Compound	Symmetry	Case	observed	Theory	Remark	Result
hexagonal ditantalum nitride	P-31m	under biaxial strain of +1.5% in the (0001) plane, other dimensions fixed	-	PBEsol	-	density of states N(E) averaged over approximately EF ± 0.2 eV 0.361 states/eV per atom; strain energy Es 11.74 meV/atom; direction-averaged in-plane stress σip (positive for tension) 9.574 GPa
TiSSe	I212121	+1% uniaxial strain along [010]	-	PET-MAD-S 1.6+D3(BJ) (machine-learned potential)	-	strain energy Es 0.147 meV/atom; applied uniaxial stress (σ > 0 for tension) 0.178 GPa
Pt6Zn3Al2Ga	Cmmm	-	-	PET-OMat-S (machine-learned potential)	-	frequency of the lowest Γ-point optical mode (negative values denote imaginary frequencies) 49.35 cm-1
Cu2CdSiS4	Pmn21	-	-	r2SCAN	-	median energy of optical excitations 5.816 eV
FeF4	I-42m	-	-	HSE06+D3(BJ)	-	calculated Eg 3.88 eV
TiSn3S6Se2	C2	-	-	HSE06	-	calculated direct band gap 0.949 eV
Ba2LaRuO6	R-3	+1.6% strain along the [1-100] axis, no transverse cell relaxation	-	r2SCAN	-	total magnetic moment per atom 0.30 Bohr magnetons per atom
Pb5CdSe3Te3	P3m1	under biaxial strain of -4.5% in the (11-20) plane, other dimensions fixed	-	HSE06	-	mean nearest-neighbour distance 2.941 angstrom; d_min(Pb–first shell) 2.923 angstrom; maximum distance from Pb to its first-shell neighbors 3.154 angstrom
ZnHgSSe	P2/m	-	-	HSE06	-	density of states N(E) averaged over approximately EF ± 0.2 eV 0.191 states/eV per atom
PbSi2	P3m1	-	-	WC	-	calculated Eg 0.00 eV
4H-ZnS	P63mc	+5.4% shear strain between [0001] and [1-100]	unstrained ZnS (hexagonal (C6v)): electron mass 0.28 m_e (single crystal)	r2SCAN	-	electron effective mass m* 0.20 mₑ
Co6Al5Si	Cmmm	-	-	HSE06	doubtful	formation energy -0.49 eV/atom